Task: estimate the r2SCAN+rVV10 with independent particles and HSE06's gap, at long wavelengths result for pyrite-type CdSe2 (gap: HSE06, wavelength: 589, thickness: 500).
Answer: independent-particle refractive index in the long-wavelength limit 2.90 and independent-particle birefringence Δn in the long-wavelength limit 0.000

Task: estimate the r2SCAN+U with independent particles and HSE06's gap, at long wavelengths result for monoclinic La2FeGaO6 (P21/c, no. 14) (gap: HSE06, wavelength: 589, thickness: 500).
Answer: independent-particle refractive index in the long-wavelength limit 2.14 and independent-particle birefringence Δn in the long-wavelength limit 0.030

Q: What does r2SCAN with independent particles and HSE06's gap, at long wavelengths give for ZrCuSiAs-type LaZnAsO (P4/nmm) (gap: HSE06, wavelength: 589, thickness: 500)?
A: The independent-particle refractive index in the long-wavelength limit is 2.94 and the independent-particle birefringence Δn in the long-wavelength limit is 0.170.

Q: What does r2SCAN with independent particles and HSE06's gap, at long wavelengths give for orthorhombic Cs2Ag2ZrTe4 (C222, no. 21) (gap: HSE06, wavelength: 589, thickness: 500)?
A: The independent-particle refractive index in the long-wavelength limit is 2.54 and the independent-particle birefringence Δn in the long-wavelength limit is 0.017.

Task: estimate the r2SCAN with independent particles and r2SCANh's gap, at long wavelengths result for tetragonal ordered Mg0.4375Cd0.0625Zn0.5SiAs2 (I-4, no. 82) (gap: own, wavelength: 589, thickness: 500).
Answer: independent-particle refractive index in the long-wavelength limit 3.07 and independent-particle birefringence Δn in the long-wavelength limit 0.019

Q: What does r2SCAN+rVV10 with independent particles and HSE06's gap, at long wavelengths give for Rb4MgCl6 (R-3c) (gap: HSE06, wavelength: 589, thickness: 500)?
A: The independent-particle refractive index in the long-wavelength limit is 1.60 and the independent-particle birefringence Δn in the long-wavelength limit is 0.008.